Simulation summary

Compound & Symmetry & System & Method & Nearest-neighbour distance d$_{NN}$ of Mn (neighbour: S), charge +2 [Å] \\
\hline
galena (PbS) & Fm-3m & interstitial Mn & r²SCAN+rVV10 & 2.42 \\